crystal; symmetry; case; functional; remark; result
YZrAs; I4/mmm; (100) surface, 4.0 Å film; GGA-PBEsol; -; E_surf 1.55 J m-2
Pt4BaGe12; Im-3; Cu_{Pt}, 1/8 substitution; r²SCAN; -; "a 8.701 Å; average nearest-neighbor distance at the 6-coordinate dopant site 2.475 Å; change in average atomic volume -0.582 %"
Sn4Ge4SSe7; Pm; -; r2SCAN+rVV10; -; "a 4.555 Å; b lattice parameter 7.875 Å; unit cell dimension c 11.21 Å"
B3P2As; Pmm2; Ge_{B} (site 2 of 4), 1/12 substitution; LDA; -; "calculated width of the largest electronic gap close to EF 0.764 eV; calculated energy gap between occupied and unoccupied states 0.000 eV"
GaPt3; I4/mcm; -; r2SCAN+SOC; -; electronic density of states near the Fermi level (within about 0.2 eV) 0.538 states/eV per atom
(11-20) ZrKTe2 surface; R3m; thickness t = 8.1 Å; MS0; -; work function φ 3.32 eV
(10-10) MoY6Sb2 surface; P-62m; thickness t = 21.0 Å; GGA-PBEsol; -; E_surf 0.98 J m-2
(101) K2SCl4Br2 surface; I4/m; thickness t = 22.7 Å; HSE; -; E_surf 0.06 J m-2
Ge5Si4C; Imm2; -; r²SCAN; doubtful: the average over energy may be far from the value at the Fermi level itself, and can even change the other way; electronic density of states near the Fermi level (within about 0.4 eV) 0.056 states/eV per atom
(111) Co6Ti2B surface; Fm-3m; thickness t = 8.4 Å; r²SCAN; doubtful; work function φ 5.18 eV
BeGeN2; I-42d; (110) surface, 4.4 Å film; HSE12; -; ionisation energy 6.61 eV
Al3Pd; Pnma; Ga_{Al} (9-fold site), 1/24 substitution; r²SCAN; -; "a 6.588 Å; b lattice parameter 7.873 Å; unit cell dimension c 5.004 Å; average nearest-neighbor distance at the 9-coordinate dopant site 2.776 Å; change in average atomic volume 0.081 %"
AlGaSb2; P-4m2; V_{Sb}^× (next to 2 Al and 2 Ga), 48 atoms/cell; HSE; -; calculated energy gap between occupied and unoccupied states 0.000 eV
(010) CuNi3 surface; C2/m; thickness t = 7.4 Å; GGA-PBEsol; -; work function φ 4.56 eV
(010) Ag3Ni2PtO6 surface; C2/m; thickness t = 13.5 Å; r²SCAN; -; "nearest-neighbor distance averaged over all atoms 1.989 Å; vertical distance between the film's topmost and bottommost nuclei 11.95 Å; closest atom–atom distance 1.910 Å"
HNiOF; R3m; V_{H}^×, 28 atoms/cell; r²SCAN; -; "calculated width of the largest electronic gap close to EF 1.558 eV; calculated energy gap between occupied and unoccupied states 0.675 eV"
AgBC4P2N2; Cmm2; -; PBEsol+D3(BJ); doubtful: it includes the strain energy of another functional's geometry; ΔH_mix relative to AgBC4N4 (P-43m) and AgBC4P4 (P-43m) -35.35 meV atom⁻¹
GaZn2Sc; P4/mmm; V_{Ga}^×, 32 atoms/cell; mTASK; -; electronic density of states near the Fermi level (within about 0.4 eV) 0.457 states/eV per atom
Cd4Si3GeP4As4; P1; -; HSE; -; mean nearest-neighbour (NN) distance of germanium for a coordination number of 4 2.380 Å
TiSc3N4; Cmmm; -; HSE03; -; electronic density of states near the Fermi level (within about 0.4 eV) 0.166 states/eV per atom
InGeGaTe3; P3m1; -; HSE; -; electronic density of states near the Fermi level (within about 0.4 eV) 0.328 states/eV per atom
La4Ga3Sn; Pmm2; Ge substituting for Ga (site 1 of 3), 1 in 12; r²SCAN; -; electronic density of states near the Fermi level (within about 0.4 eV) 0.840 states/eV per atom
(110) Au2YMg surface; P4/mmm; thickness t = 9.6 Å; HSE; doubtful: it includes the strain energy of another functional's geometry; E_surf 0.88 J m-2
(001) Cu4Pd4Pt surface; I4/mmm; thickness t = 5.6 Å; r²SCAN; -; E_surf 1.76 J m-2